Calculated properties

orthorhombic N2 O1 Si2 (space group Cmc21), complex of a N monovacancy and a Si monovacancy (V(N)–V(Si)), 0 charge state, S = 1/2, symmetry close to C1 / HSE06 / total nitrogen spin population 0.90 electrons / total oxygen spin population 0.09 electrons / total silicon spin population 0.01 electrons
abstraction Zn(C2H5)2(g) + H(g) → Zn(C2H4)(C2H5)(g) + H2(g) / ωB97M-V//ωB97X-D3(BJ) (remark: this method missed its lab check on activation energies) / enthalpy barrier at 298 K with respect to the free reactants on the doublet potential energy surface 23.6 kJ/mol
the gas-phase dissociative ionization e⁻ + 1-C6H12 → CH2CHCH2CH2⁺ (rearranged) + C2H5 + 2 e⁻, parent molecule: 1-hexene / PBE0-D3(BJ)//ωB97X-D3(BJ) / thermochemical reaction threshold ΔE(0 K) 10.23 eV
polar orthorhombic (Pca21) Hf0.5Zr0.5O2 with Ce on 3.12% of the cation sites, stress-free, one quasi-random Zr16Hf15CeO64 cell, single domain, axis 1 the long one and 3 along the polarization as counted from fluorite / r²SCAN+rVV10 (remark: not checked against measurements) / piezoelectric strain constant d33 -2.6 pm/V / piezoelectric strain constant d31 -2.4 pm/V / piezoelectric strain constant d32 -2.4 pm/V / piezoelectric strain constant d15 -2.5 pm/V / piezoelectric strain constant d24 7.5 pm/V / d33,f (clamped film, along c) -4.15 pm/V
Si3Ge (P-4m2) with In on 2.08% of the Ge sites (2.5×10²⁰ cm⁻³), ordered alloy, periodic array of neutral dopants, at the undoped r2SCAN lattice, no spin-orbit coupling / r²SCAN (remark: the same calculation in HSE06 missed its lab check) / optical hole mass with EF shifted rigidly in the undoped host bands to give the same hole count 0.317 m₀ / unscreened plasma frequency ħω_p (rigid-band model of the undoped host, same hole density) 1.05 eV
amorphous SiO2 with 4.1 OH per nm², Mo(CO)6 adsorbed on a full inhibitor layer of HCOOH (bound by HCOOH + OH* → CHO2* + H2O; 4.1 per nm²), less one molecule per cell,, 1.45 nm² cell / rev-vdW-DF2//r²SCAN+rVV10 (remark: not checked against measurements; one patch of a glass that a learned potential made; the slab has a lower form) / adsorption energy for molecular (undissociated) adsorption, negative if favorable -0.59 eV
freestanding Hf0.5Zr0.5O2 membrane with (101) faces and 5 cation layers, derived from the tetragonal P42/nmc polymorph, Miller indices referred to a 3.6 × 3.6 × 5.2 Å cell, alternating Hf and Zr planes, clean surface / r²SCAN+rVV10 (remark: not checked against measurements) / d_1,2 (cation layers numbered from the surface, mean of both surfaces) 2.891 Å / d_2,3 (cation layers numbered from the surface, mean of both surfaces) 2.937 Å
gaseous Te(CF3)Cl, name: chloro(trifluoromethyl)tellurium / r²SCAN-D4//ωB97X-D3(BJ) (remark: not checked against measurements) / vertical ionisation energy (VIE) 9.03 eV / adiabatic IE 8.88 eV / VEA 1.02 eV / EA_adiab 2.15 eV / anion VDE 3.46 eV